DD-r2SCAN predicts that the Al_{Si}–Sc_{Si} center in 4H-silicon carbide (in its lowest form at each charge) (remark: the spin is unsure; not checked against measurements) has a lowest principal value of the elastic dipole (positive if it expands the crystal) (charge 0) of 12.0 eV, a middle principal value of the elastic dipole (positive if it expands the crystal) (charge 0) of 21.1 eV and a highest principal value of the elastic dipole (positive if it expands the crystal) (charge 0) of 21.2 eV.

r²SCAN gives the Se_{Si}–H_{i} center in silicon (Si) (in its lowest form at each charge) a lowest principal value of the elastic dipole (positive if it expands the crystal) (charge +1, Fermi level at the valence band top) of 4.2 eV, a middle principal value of the elastic dipole (positive if it expands the crystal) (charge +1, Fermi level at the valence band top) of 4.2 eV and a highest principal value of the elastic dipole (positive if it expands the crystal) (charge +1, Fermi level at the valence band top) of 9.0 eV.

DD-r2SCAN gives the Mn_{Ga}–Be_{i} center in gallium nitride (GaN) (in its lowest form at each charge) (remark: the pair may not be bound; not checked against measurements) a lowest principal value of the elastic dipole (positive if it expands the crystal) (charge +3, Fermi level at the valence band top) of 6.1 eV, a middle principal value of the elastic dipole (positive if it expands the crystal) (charge +3, Fermi level at the valence band top) of 9.8 eV and a highest principal value of the elastic dipole (positive if it expands the crystal) (charge +3, Fermi level at the valence band top) of 16.4 eV.

r²SCAN gives the Cl_{O}–V_{Al} center in α-alumina [R-3c] (in its lowest form at each charge) (remark: the spin is unsure; not checked against measurements) a lowest principal value of the elastic dipole (positive if it expands the crystal) (charge 0) of 6.6 eV, a middle principal value of the elastic dipole (positive if it expands the crystal) (charge 0) of 7.4 eV and a highest principal value of the elastic dipole (positive if it expands the crystal) (charge 0) of 26.8 eV.

DD-r2SCAN gives the Al_{Si}–C_{Si} center in quartz (silica) [P3221] (in its lowest form at each charge) (remark: not checked against measurements) a lowest principal value of the elastic dipole (positive if it expands the crystal) (charge -1, Fermi level at the valence band top) of -7.1 eV, a middle principal value of the elastic dipole (positive if it expands the crystal) (charge -1, Fermi level at the valence band top) of -5.2 eV and a highest principal value of the elastic dipole (positive if it expands the crystal) (charge -1, Fermi level at the valence band top) of 0.3 eV.

DD-r2SCAN predicts that the Mg_{In}–Mo_{In} center in c-indium oxide (in its lowest form at each charge) (remark: not checked against measurements) has a lowest principal value of the elastic dipole (positive if it expands the crystal) (charge +2, Fermi level at the valence band top) of -7.5 eV, a middle principal value of the elastic dipole (positive if it expands the crystal) (charge +2, Fermi level at the valence band top) of -6.8 eV and a highest principal value of the elastic dipole (positive if it expands the crystal) (charge +2, Fermi level at the valence band top) of -6.1 eV.

DD-r2SCAN predicts that Al on Hf's site next to S on O's site in monoclinic HfO2 [P21/c] (in its lowest form at each charge) (remark: not checked against measurements) has a lowest principal value of the elastic dipole (positive if it expands the crystal) (charge -1, Fermi level at the valence band top) of 6.2 eV, a middle principal value of the elastic dipole (positive if it expands the crystal) (charge -1, Fermi level at the valence band top) of 14.3 eV and a highest principal value of the elastic dipole (positive if it expands the crystal) (charge -1, Fermi level at the valence band top) of 21.2 eV.

r²SCAN predicts that the O_{N}–Zr_{Al} center in aluminum nitride (AlN) (in its lowest form at each charge) (remark: not checked against measurements) has a lowest principal value of the elastic dipole (positive if it expands the crystal) (charge +1, Fermi level at the valence band top) of 10.0 eV, a middle principal value of the elastic dipole (positive if it expands the crystal) (charge +1, Fermi level at the valence band top) of 10.5 eV and a highest principal value of the elastic dipole (positive if it expands the crystal) (charge +1, Fermi level at the valence band top) of 12.3 eV.